Computed values

Crystal; Case; Theory; Remark; ΔE relative to wurtzite [meV per formula unit]
sphalerite-type ZnO with Se on 2.08% of the anion positions; relaxed lattice, Zn48O47Se simulation cell; DFT-LDA; not checked against measurements; 11.5
layered hexagonal (held flat) Al0.75Sc0.25N with Si on 2.08% of the cation sites and C on 2.08% of the anion sites; stress-free, one quasi-random Al35Sc12SiCN47 cell; r2SCAN meta-GGA; not checked against measurements; 136.7
sphalerite-structure GaN:(Be,Si) with 25 at.% Be and 25 at.% Si relative to all cations; fully relaxed, single Ga24Be12Si12N48 SQS; DFT (PBEsol); not checked against measurements; -15.2
rock salt AlN with As on 4.17% of the anion sites; relaxed lattice, Al48N46As2 simulation cell; DFT-LDA; the same calculation in r2SCAN+rVV10 missed its lab check; 320.5
zinc blende ZnO doped with Ti on 4.17% of cation sites, charge-compensated by cation vacancies on 4.17% of cation sites; fully relaxed, single Zn44Ti2O48 SQS; DFT (PBEsol); not checked against measurements; 15.5
sphalerite-structure AlN:(Be,Sn) with 25 at.% Be and 25 at.% Sn relative to all cations; fully relaxed, single Al24Be12Sn12N48 SQS; HSE06 on r²SCAN+rVV10 geometries; not checked against measurements; 33.3
zinc blende AlN with In on 4.17% of the cation sites and Y on 4.17% of the cation sites; stress-free, one quasi-random Al44In2Y2N48 cell; DFT (PBEsol); not checked against measurements; 46.7
AlN, layered hexagonal, buckling suppressed by constraint, cation-site dopants In (16.7%) and La (16.7%); fully relaxed, single Al32In8La8N48 SQS; r²SCAN+rVV10; not checked against measurements; 327.3